Simulation summary

compound & space group & case & functional & remark & result \\
\hline
α-cristobalite SiO2(101) slab bearing 4.9 single silanols (≡Si-OH) per square nanometer of surface & - & band of the B-O stretch of O bonded to B and Si (mixed with the symmetric B-O stretch of OH bonded to B; one mode per cell) at the reacting site before the step B-O-H* + HfCl4 → B-O-HfCl3* + HCl (earlier: BCl3 binds at O-H and loses Cl as HCl, then H2O replaces the grafted group's Cl with OH, releasing HCl (twice)), 1.6 nm² supercell & GGA-PBEsol & not checked against measurements & infrared intensity (per cell, field normal to the surface) 210 km/mol \\
*PtF6 → *PtF5 + *F over Pt(111) & - & - & rev-vdW-DF2 & this method missed its lab check & activation barrier from the adsorbed reactant 0.89 eV; energy of the transition state relative to the gas-phase reactant -2.35 eV \\
O interstitial in amorphous InGaZnO4 (cooling rate 270 K/ps) & - & site hosting a peroxo group at defect charge 0, one O having Zn neighbors at 1.94 and 1.98 Å, its partner Zn at 1.93 Å and In at 2.15 Å & HSE & a learned potential made the glass; not checked against measurements, and a related check on crystals missed; the RPA puts such levels lower in energy; one site in one model; includes a lasting rearrangement of the glass & transition level below conduction band (0/-2) 0.85 eV \\
OH* → H* + O* on Si-terminated Mo3Si(110) with 17.7 Si/nm² preadsorbed & - & 1.35 nm² surface supercell & harmonic transition-state theory on r2SCAN+rVV10//rev-vdW-DF2 & the same calculation in rev-vdW-DF2 missed its lab check on clean surfaces' barriers; the search may have missed a lower arrangement of the layer; the barrier may be too low, as DFT didn't follow the whole path & log10 of the forward rate constant in s⁻¹ (200 °C) 3.8; log10 of the forward rate constant in s⁻¹ (300 °C) 5.3; log10 of the forward rate constant in s⁻¹ (400 °C) 6.4 \\
In-O bond breaking by H2SO4(aq) in In2O3 modeled as an In(OH)2(H2O)-OIn(OH)2(H2O) cluster & - & with 3 extra waters treated explicitly, 1 mol L⁻¹ preassembled etchant, metal first coordinates the incoming group & ωB97M-V/SMD//B3LYP-D4 & this method missed its lab check; the metal has fewer neighbors than in many solids, so may react far more easily than its film; the metal may hold too few waters; ωB97M-V's barriers on metals are below measured ones; forms with a further bridge, which can be much lower, were left out & Gibbs energy barrier at 25 °C (largest rise from the reactants or any minimum reached first) 53.0 kJ/mol; log10 of the Eyring rate per bond in s⁻¹ (25 °C, 1 mol/L of preassociated etchant) 3.5 \\
Ti5Si3 & P6_3/mcm & beryllium dopant on a silicon site, rich limits from the elemental reference phases or the onset of spontaneous vacancy formation, neglecting secondary compound phases & RPBE on r2SCAN geometries & not checked against measurements & solution energy (Ti-rich, Be from bulk Be) -0.16 eV; solution energy (Si-rich, Be from bulk Be) 1.84 eV \\
F–Si(100)(2×1) with one Si–F bond per dimer atom & - & surface F atom (bonded to Si, and to Ti of the adsorbate; 0.1 Å above the adsorbate-free surface's top heavy atom) beside intact adsorbed Ti(NMe2)4, surface coverage 0.85 nm⁻² & PBEsol ΔSCF on r2SCAN+rVV10 geometries & its lab check passed, but had no case like this; partly dissociated, with a bond stretched by over 18%; at best metastable, as a reacted form is lower & core-level F 1s binding energy (from the vacuum level of the adsorbate-free surface, calibrated to one measured line) 690.71 eV \\
HfZrO4 & Pc & carbon–lanthanum defect pair (C_O–La_Zr), polar orthorhombic phase, Hf and Zr in alternate (001) planes, charge 0, spin 1/2, on the O site with 1 Hf and 2 Zr at a mean 2.11 Å, about C1 symmetry, nucleus: Hf with 6 O at 1.99 to 2.28 Å and 1 C at 2.16 Å, 2.16 Å from the atom with the most spin & HSE & - & net spin on the atom (in its Voronoi cell) -0.003 electrons; net d spin on the atom (in its PAW sphere) -0.005 electrons \\
rutile (TiO2) & - & ruthenium dopant on a titanium site, charge +3, spin 1/2, about Cs symmetry, nucleus: Ti with 6 O at 1.84 to 2.11 Å, 3.09 Å from the atom with the most spin, mean of 2 alike & r2SCAN on HSE06 geometries & - & net spin on the atom (in its Voronoi cell) 0.015 electrons \\
lone Cu adatom at a square-microfaceted A step on Os(0001) & - & - & r2SCAN+rVV10 & this method missed its lab check on barriers & hopping barrier on the upper terrace 0.164 eV; hopping barrier along the step's foot 0.674 eV; barrier for descending the step by a hop, from its upper edge 0.277 eV; Ehrlich-Schwoebel barrier by a hop (descent saddle less terrace saddle) 0.104 eV \\
amorphous oxide of Ga and Zn in the atomic ratio 1:1 & - & O atom (neighbours Ga at 1.94 Å (which has 4 O), Zn at 2.01 Å (4 O), Zn at 2.04 Å (4 O), Ga at 2.14 Å (4 O); 2.61 Å from the defect) at an O vacancy (charge 0; the missing O was bonded to 3 Ga; nearest metals Ga at 1.6 Å, Ga at 1.7 Å, Ga at 2.4 Å, Zn at 3.0 Å and Zn at 3.4 Å) & HSE06 on r2SCAN geometries & such values missed their lab check; a learned potential made the glass & quadrupole coupling C_Q of ¹⁷O 1.57 MHz; field-gradient asymmetry η 0.30 \\
TaN & P-62m & Zn on N's site, rich limits set by the pure elements or spontaneous vacancies, ignoring other compounds & PBEsol on r2SCAN geometries & not checked against measurements; may not be converged with the cell's size & solution energy (Ta-rich, Zn from bulk Zn) 5.35 eV; solution energy (N-rich, Zn from bulk Zn) 8.03 eV \\
near-interface Si vacancy in Si2N2O/Si(001) & - & interface 1, 5.2 Å deep in Si, site with Si coordination number 4, μe at the VBM of Si, Si as the atomic reservoir & r²SCAN & one site in one model; not checked against measurements & formation energy (charge +2) 3.82 eV; formation energy (charge 0) 3.13 eV \\
F_O in amorphous Ga-Zn oxide (Ga:Zn = 1:5) & - & site-averaged value & DD-PBE0 & a learned potential made the glass; not checked against measurements & Fermi level, counted upwards from the conduction band minimum, at which the ion takes two electrons and parts into a neutral O vacancy and a distant ion (charge +1) -0.21 eV \\
the reaction (Cp)* → cyclo[CCHCHCHCH]* + H* on Co/Si-terminated CoSi(100) precovered with 15.4 Si per nm² & - & 1.17 nm² cell & rev-vdW-DF2 & the surface itself rearranges; the layer rearranges into a higher form than its reference, and a lower one may exist & C-H distance in the transition state (breaking bond) 1.56 Å; magnitude of the transition state's imaginary frequency (rigid slab) 1147 cm-1; net Bader charge on the adsorbate in the transition state -1.26 e; zero-point correction to the forward barrier -0.19 eV \\
amorphous oxide of In and Ga in the atomic ratio 1:5 & - & Ga atom (bonded to 4 O; 3.42 Å from the defect) at an O vacancy (charge 0; the missing O was bonded to 3 Ga; nearest metals Ga at 1.5 Å, Ga at 1.6 Å, Ga at 2.1 Å, Ga at 3.3 Å and Ga at 3.4 Å) & r²SCAN & not checked against measurements; a learned potential made the glass; with the core hole its sign may differ & initial-state Ga 1s binding-energy shift (relative to its element's mean in the defect-free film) -0.09 eV; initial-state Ga 1s binding-energy shift (relative to the same atom without the defect) -0.06 eV \\
AlSb (F-43m) with C on 1.56% of the Sb sites (2.7×10²⁰ cm⁻³) & - & periodic array of neutral dopants, at the undoped r2SCAN+rVV10 lattice, no spin-orbit coupling & TASK on r2SCAN geometries & not checked against measurements & energy of the conduction valley at L relative to the band edge (undoped host) 0.373 eV; change on doping in the energy of the conduction valley at L relative to the band edge 0.033 eV; energy of the conduction valley at Γ relative to the band edge (undoped host) 0.956 eV; change on doping in the energy of the conduction valley at Γ relative to the band edge 0.024 eV \\
single Pt atom adsorbed at the B step edge (triangular microfacet) of Au(111) & - & - & RPBE & the adatom is metastable, as it's lower once it enters or rearranges the surface & energy at the step's foot relative to the terrace -0.754 eV \\
amorphous In-Ga oxide (In:Ga = 1:1) & - & O atom (bonded to 1 In and 2 Ga; 2.96 Å from the defect) at an O vacancy holding one H (charge +1; as H on metal; the missing O was bonded to 1 In and 2 Ga; nearest metals Ga at 1.9 Å, In at 2.3 Å, Ga at 2.8 Å, In at 3.5 Å and In at 3.6 Å) & r²SCAN & not checked against measurements; a learned potential made the glass; without the cell's charged background, about 0.2 eV higher per unit of positive charge; with the core hole its sign may differ & initial-state O 1s binding-energy shift (relative to its element's mean in the defect-free film) -0.52 eV; initial-state O 1s binding-energy shift (relative to the same atom without the defect) -0.04 eV \\
ZnEt2 adsorbed on bare amorphous HfO2 & - & adsorbed without dissociation, 0.84/nm² & r2SCAN+rVV10 & not checked against measurements; one small patch, and a learned potential made the glass; at best metastable, as a reacted form is lower in r2SCAN+rVV10 & adsorption energy (negative if bound) -1.80 eV \\
bare bixbyite Sc2O3(111) & - & reaction Sc(hfac)* + Hhfac(g) → Sc(hfac)2* + H* (on O) at a top Sc atom (originally bonded to 5 O), 1.67 nm² cell & RPBE//r2SCAN+rVV10 & not checked against measurements; a state may be metastable & reaction energy of the ligand's uptake -0.71 eV \\
the aqueous reaction H3PO4 + Sn(OH)3(OSiF3) → SiF3(OP(O)(OH)2) + Sn(OH)4 & - & undissociated molecules at 1 mol/L in pure water, no explicit solvent & DLPNO-CCSD(T)/CBS//B3LYP-D4 plus ωB97M-V/SMD solvation & checked against only a few measurements & Gibbs energy of reaction at 25 °C 24.1 kJ/mol \\
amorphous InGaZnO_x (In/Ga/Zn molar ratio 3/2/1) & - & Ga atom (bonded to 5 O; 3.75 Å from the defect) at an O vacancy holding one H (charge -1; as H on metal; the missing O was bonded to 2 In and 1 Ga; nearest metals Ga at 1.9 Å, In at 2.3 Å, In at 2.3 Å, In at 3.3 Å and In at 3.5 Å) & r²SCAN & such values missed their lab check; a learned potential made the glass; it may ionize in a larger cell; metals trap two of the electrons, and in HSE06 such forms are almost never as stable as charge +1; the sign means little, as η is near 1 & quadrupole coupling C_Q of ⁷¹Ga 15.8 MHz; field-gradient asymmetry η 0.91 \\
(Zn, W) co-doped monoclinic ZrO2 (P21/c) with 6.25% Zn and 6.25% W on the cation sites & - & zero external stress, random alloy modelled by one Zr28Zn2W2O64 SQS & HSE & - & mean static permittivity (at fixed strain) 21.0; lowest principal static permittivity (at fixed strain) 17.3; middle principal static permittivity (at fixed strain) 22.1; highest principal static permittivity (at fixed strain) 23.5 \\
bond-breaking step Si(CH3)2(CHCH2)* → Si(CH3)2* + CH2CH* on η2-CuAl(001) (b < c < a) terminated in Al/Cu & - & - & harmonic transition-state theory on optB88-vdW//rev-vdW-DF2 & the same calculation in rev-vdW-DF2 missed its lab check on barriers & log10 of the forward rate constant in s⁻¹ (200 °C) -3.1; log10 of the forward rate constant in s⁻¹ (300 °C) 0.1; log10 of the forward rate constant in s⁻¹ (400 °C) 2.3; log10 of the backward rate constant in s⁻¹ (300 °C, per site at unit coverages) 5.6 \\
hydroxylated monoclinic ZrO2 (-111) facet with 4.5 μ-OH groups per nm² & - & surface Zr atom (bonded to 6 O, and to N of the adsorbate; 1.5 Å below the adsorbate-free surface's top heavy atom) beside the adsorbed product of the step O-Zr(C5H5)(NMe2)2* → O-ZrH(C5H5)(NMe2)* + MeN=CH2 (earlier: ZrCp(NMe2)3 binds at O-H and loses NMe2 as HNMe2), surface coverage 0.75 nm⁻² & r2SCAN ΔSCF on r2SCAN+rVV10 geometries & its lab check passed, but had no case like this; the product may have lower forms; less sure for a transition metal in a compound & core-level Zr 3d5/2 binding-energy shift (relative to the substrate's own line) -0.07 eV; initial-state part of the Zr 3d5/2 shift (relative to the substrate's own line) -0.06 eV; final-state (screening) part of the Zr 3d5/2 shift (relative to the substrate's own line) -0.01 eV \\
amorphous InGaZnO_x (In/Ga/Zn molar ratio 10/1/1) & - & In atom (bonded to 6 O at 2.07 to 2.48 Å) (the lower in coupling of 2 such), undefected host, quenched structure no. 6 & HSE06 on r2SCAN geometries & such values missed their lab check, which had only other elements; a learned potential made the glass & quadrupole coupling C_Q of ¹¹⁵In 177 MHz \\
clean MgO(100) surface & - & C atom (in a molecule with no bond to the surface; bonded to 3 C and Ru; one of 2 alike) of intact adsorbed Ru(EtCp)2, surface coverage 0.71 nm⁻² & HSE06 ΔSCF on r2SCAN+rVV10 geometries & its lab check passed, but had no case like this & core-level C 1s binding energy (from the vacuum level of the adsorbate-free surface, calibrated to one measured line) 289.39 eV \\
rhombohedral Sb2Te3 & R-3m & cobalt dopant on an antimony site & DD-RSH-CAM & this charge state isn't settled & distance from the Co atom to its nearest neighbour, Te (charge -1) 2.84 Å; displacement of the Co atom from the lattice site (charge -1) 0.10 Å \\
amorphous oxide of In and Zn in the atomic ratio 2:1 & - & O atom (bonded to 2 In and 2 Zn; 2.90 Å from the defect) at an O vacancy (charge 0; the missing O was bonded to 1 In and 3 Zn; nearest metals Zn at 1.9 Å, In at 2.2 Å, Zn at 2.3 Å, Zn at 2.3 Å and In at 3.3 Å) & r²SCAN & such values missed their lab check; a learned potential made the glass; includes a lasting rearrangement of the glass & quadrupole coupling C_Q of ¹⁷O 2.13 MHz; field-gradient asymmetry η 0.63 \\
gaseous CHF2OCH3 & - & name: difluoromethyl methyl ether & binary-encounter-Bethe (BEB) theory on G0W0 levels//ωB97X-D3(BJ) & this method missed its lab check & peak total electron-impact ionization cross section 8.68 Å² \\
clean Ru(0001) single-crystal surface & - & ordered monolayer of the amine C18H39N (R-NH2 → RNH2*, R = octadecyl) & optB88-vdW on rev-vdW-DF2 geometries & this kind of calculation missed its lab check & packing density with the lowest energy per molecule (out of 3.97, 4.54 and 5.29) 3.97 molecules/nm² \\